DFT results

Within optB88-vdW//rev-vdW-DF2, the reaction Ru(dmpd)2* → Ru(CH3C(CH)CHC(CH2)CH3)(dmpd)* + H* on Ru(10-15) precovered with 11.8 H per nm² (1.69 nm² cell, dmpd: 2,4-dimethylpentadienyl) (remark: the same calculation in rev-vdW-DF2 missed its lab check on clean surfaces' barriers; an adsorbed state may be short-lived) is found to have a barrier height from the adsorbed reactant to the transition state of 0.04 eV. the reaction Rh(hfac)(CO)* → Rh(hfac)* + CO* on Rh(100) (hfac: hexafluoroacetylacetonate) was studied in r2SCAN+rVV10//rev-vdW-DF2 (remark: the same calculation in rev-vdW-DF2 missed its lab check), where its barrier height from the adsorbed reactant to the transition state equals 0.43 eV.